Calculations on (NH4)2MgF4 in P2_1/c with r2SCAN+rVV10 yield an electric field gradient Vzz at N of 0.48 ×10²¹ V/m², an asymmetry parameter η of the N EFG tensor of 0.77, a magnitude of e²qQ/h at the N site of 0.235 MHz, a highest N NQR frequency of 0.222 MHz, an electric field gradient Vzz at Mg of -0.35 ×10²¹ V/m² and an asymmetry parameter η of the Mg EFG tensor of 0.40. With DFT (r2SCAN), we obtain for HfZr2NiRh2Al3 in Amm2 a G of 62.0 GPa, an elastic modulus (E) of 165 GPa, a lateral contraction ratio ν of 0.33, a D_calc of 7.86 g/cm³, a bulk modulus of 159 GPa and a universal anisotropy index A^U of 1.4. Calculations on KTi2Br6 in C2/m with r2SCAN+U+rVV10 yield a CBM effective mass of 4.10 m₀. Calculations on C18H12F3NO3 in P-1 with r2SCAN+rVV10 yield an enthalpy of formation of -0.35 eV/atom. Calculations on Zr6Os7Al16 in Fm-3m with DFT (r2SCAN) yield an average Bader charge of Zr of 1.38 e, an average Bader charge of Os of -5.08 e and an average Bader charge of Al of 1.70 e. Calculations on (NH4)2Mn(H2P2O7)2·2H2O in P-1 with r2SCAN+U+rVV10 yield a site-averaged Mn spin moment (incl. induced contributions) of 5 μB. Calculations on Pd14GaAl in P4/mmm with DFT (r2SCAN) yield an electric field gradient Vzz at Ga of -1.34 ×10²¹ V/m², an asymmetry parameter η of the Ga EFG tensor of 0.00, a magnitude of e²qQ/h at the Ga site of 5.54 MHz, a highest Ga NQR frequency of 2.77 MHz, an electric field gradient Vzz at Al of -0.48 ×10²¹ V/m² and an asymmetry parameter η of the Al EFG tensor of 0.00. With DFT (r2SCAN), we obtain for NbO2 in C2 a stiffness coefficient c46 of 0.3 GPa. With DFT (r2SCAN), we obtain for Rh6In5Al in Cmmm an enthalpy of formation of -0.59 eV/atom. Calculations on GeAs4Te7 in P-3m1 with hybrid DFT (HSE06) yield a theoretical direct band gap of 0.62 eV, a theoretical band gap with SOC of 0.28 eV and a theoretical Eg^dir (with SOC) of 0.40 eV. With r2SCAN+rVV10, we obtain for CsLiSrBr4 in P2_1/m an electron effective mass along b of 0.35 m₀, an electron effective mass me* at 2° from c of 0.36 m₀ and an electron eff. mass (2° off the (100) normal) of 0.43 m₀. With DFT (r2SCAN), we obtain for La15Mg4In in P4/mmm a Drude plasma energy ħΩ_p of 3.54 eV, an rms band velocity at the Fermi level of 3.66 ×10⁵ m/s, a ρ0λ product of 15.3 ×10⁻¹⁶ Ω m², a lowest plasma frequency ωp of 3.32 eV, a maximum plasma frequency of 3.65 eV and an electrical resistivity times electron mean free path (ρ·λ) for transport along the best axis of 14.3 ×10⁻¹⁶ Ω m².